## Al2Se2Te (R3m), on the lattice of Ga2Se2Te
PBE+D3(BJ) results
average nearest-neighbor distance: 2.603 Å
mean Al-site bond distance (CN = 6): 2.666 Å

## ZrTi2Si2Ge (Cmmm, orthorhombic), +1.5% axial strain along [100] at fixed cross-section
DFT (PBE) results
average nearest-neighbor distance: 2.648 Å
d_min(Si–first shell): 2.603 Å
longest Si–X distance (X = first-shell neighbor): 3.050 Å

## GeSi2N4 (P21/m), -3.6% biaxial strain in the (001) plane, other dimensions held
DFT (PBEsol) results
average nearest-neighbor distance: 1.718 Å
d_min(Si–first shell): 1.703 Å
longest Si–X distance (X = first-shell neighbor): 1.716 Å

## Li2SeP (R-3m, rhombohedral), using the Ag2SeP cell parameters
DFT (PBEsol) results
average nearest-neighbor distance: 2.593 Å
mean Li-site bond distance (CN = 6): 2.641 Å

## Mg5ZnO6 (C2/m, monoclinic), under +3% shear between [001] and [010]
DFT (PBEsol) results
average nearest-neighbor distance: 2.078 Å
d_min(O–first shell): 2.070 Å
longest O–X distance (X = first-shell neighbor): 2.177 Å

## Ga2AlPAs2 (P3m1, trigonal), biaxially strained by +1% in the (0001) plane, cell otherwise fixed
DFT (PBE) results
average nearest-neighbor distance: 2.446 Å
d_min(Ga–first shell): 2.453 Å
longest Ga–X distance (X = first-shell neighbor): 2.494 Å

## CuPt-ordered Ga2PAs (R3m), on the lattice of Al2PAs
DFT (PBE) results
average nearest-neighbor distance: 2.408 Å
mean Ga-site bond distance (CN = 4): 2.432 Å

## VMoSe3Te (P3m1, trigonal), using the WMoSe3Te cell parameters
PBE+D3(BJ) results
average nearest-neighbor distance: 2.538 Å
mean V-site bond distance (CN = 6): 2.533 Å

## Y3Al2 (P42/mnm), +2.4% uniaxial strain along [001], other dimensions held
DFT (PBE) results
average nearest-neighbor distance: 3.013 Å
d_min(Y–first shell): 3.088 Å
longest Y–X distance (X = first-shell neighbor): 3.945 Å

## Co3NiSi4 (R3, rhombohedral), using the Co3PtSi4 cell parameters
DFT (PBEsol) results
average nearest-neighbor distance: 2.343 Å
mean Ni-site bond distance (CN = 13): 2.581 Å

## BaLaAlO4 (I4mm, tetragonal), using the SrLaAlO4 cell parameters
r2SCAN meta-GGA results
average nearest-neighbor distance: 2.085 Å
mean Ba-site bond distance (CN = 9): 2.661 Å

## Mg7MnAs4 (P-42m), on the lattice of Li7MnAs4
DFT (PBE) results
average nearest-neighbor distance: 2.494 Å
first-shell ⟨d⟩ at the Mg site: 2.716 Å

## orthorhombic-I zirconia (Pbca, orthorhombic), using the TiO2 cell parameters
DFT (PBE) results
average nearest-neighbor distance: 2.047 Å
mean Zr-site bond distance (CN = 6): 2.135 Å

## ordered Hf0.5Zr0.5GeO4 (I-4, tetragonal), biaxially strained by +2% in the (100) plane, cell otherwise fixed
DFT (PBE) results
average nearest-neighbor distance: 1.875 Å
d_min(Ge–first shell): 1.818 Å
longest Ge–X distance (X = first-shell neighbor): 1.822 Å

## Sn3V2O8, sheet, +2.4% biaxial strain in its plane
DFT (PBE) results
average nearest-neighbor distance: 1.823 Å
thickness between the outermost atoms: 4.897 Å
d_min(O–first shell): 1.714 Å
longest O–X distance (X = first-shell neighbor): 1.771 Å

## ordered Hf0.25Zr0.5Ti0.25O2 (P2, monoclinic), under +0.75% shear between [010] and [001]
r2SCAN meta-GGA results
average nearest-neighbor distance: 2.006 Å
d_min(Hf–first shell): 2.022 Å
longest Hf–X distance (X = first-shell neighbor): 2.145 Å

## HfSSe, freestanding sheet
DFT (PBE) results
average nearest-neighbor distance: 2.601 Å
thickness between the outermost atoms: 3.021 Å
lattice parameter a: 3.711 Å
mean Hf-site bond distance (CN = 6): 2.623 Å

## PdNi3Sn4 (Pm), +3% biaxial strain in the (100) plane, other dimensions held
DFT (PBEsol) results
average nearest-neighbor distance: 2.586 Å
d_min(Sn–first shell): 2.531 Å
longest Sn–X distance (X = first-shell neighbor): 2.829 Å

## Ba2ScNbO6 (Amm2, orthorhombic), using the Sr2ScNbO6 cell parameters
DFT (PBEsol) results
average nearest-neighbor distance: 2.115 Å
mean Ba-site bond distance (CN = 12): 2.865 Å

## Ga2Al4PAs5 (P3m1, trigonal), under +3.6% shear between [0001] and [1-100]
DFT (PBEsol) results
average nearest-neighbor distance: 2.426 Å
d_min(P–first shell): 2.381 Å
longest P–X distance (X = first-shell neighbor): 2.415 Å

## ordered Al0.6In0.4N (R-3m, rhombohedral), using the Sc3In2N5 cell parameters
DFT (PBE) results
average nearest-neighbor distance: 2.254 Å
mean Al-site bond distance (CN = 6): 2.220 Å

## CoNi2Cu (P-6m2, hexagonal), using the CoAg2Cu cell parameters
DFT (PBE) results
average nearest-neighbor distance: 2.627 Å
mean Ni-site bond distance (CN = 12): 2.758 Å

## NbSnSe2Te2 (P2/m), -4.5% biaxial strain in the (001) plane, other dimensions held
PBE+D3(BJ) results
average nearest-neighbor distance: 2.661 Å
d_min(Te–first shell): 2.767 Å
longest Te–X distance (X = first-shell neighbor): 2.946 Å

## TiGeO4 (Cmmm, orthorhombic), using the SnGeO4 cell parameters
DFT (PBEsol) results
average nearest-neighbor distance: 1.968 Å
mean Ti-site bond distance (CN = 6): 2.001 Å

## BiAsTa2O4S4, freestanding sheet, using the BiPTa2O4S4 cell parameters
DFT (PBEsol) results
average nearest-neighbor distance: 2.105 Å
thickness between the outermost atoms: 2.701 Å
mean As-site bond distance (CN = 3): 2.300 Å

## n = 3 Ruddlesden–Popper Sr4Ti3O10, +1.6% axial strain along [100] at fixed cross-section
DFT (PBEsol) results
average nearest-neighbor distance: 2.106 Å
d_min(O–first shell): 1.939 Å
longest O–X distance (X = first-shell neighbor): 1.985 Å

## CFTS (Fmm2, orthorhombic), under +1.12% shear between [010] and [100]
DFT (PBEsol) results
average nearest-neighbor distance: 2.276 Å
d_min(Sn–first shell): 2.484 Å
longest Sn–X distance (X = first-shell neighbor): 2.486 Å

## PtPdSi2 (P2_1/m, monoclinic), biaxially strained by -3% in the (010) plane, cell otherwise fixed
DFT (PBEsol) results
average nearest-neighbor distance: 2.393 Å
d_min(Pd–first shell): 2.384 Å
longest Pd–X distance (X = first-shell neighbor): 2.794 Å

## scheelite-type silver pertechnetate (I4_1/a, tetragonal), +3% axial strain along [001] at fixed cross-section
r2SCAN meta-GGA results
average nearest-neighbor distance: 1.866 Å
d_min(Ag–first shell): 2.566 Å
longest Ag–X distance (X = first-shell neighbor): 2.576 Å

## In2GaAlO6 (R3), +2.4% uniaxial strain along [1-100], other dimensions held
DFT (PBE) results
average nearest-neighbor distance: 1.985 Å
d_min(Al–first shell): 1.905 Å
longest Al–X distance (X = first-shell neighbor): 2.062 Å

## Sb4Se3Te3, sheet, -3% biaxial strain in its plane
DFT (PBE) results
average nearest-neighbor distance: 2.866 Å
thickness between the outermost atoms: 7.837 Å
d_min(Te–first shell): 2.970 Å
longest Te–X distance (X = first-shell neighbor): 3.136 Å

## KAl2Ga (F-43m), on the lattice of KIn2Ga
DFT (PBEsol) results
average nearest-neighbor distance: 3.220 Å
mean Al-site bond distance (CN = 8): 3.220 Å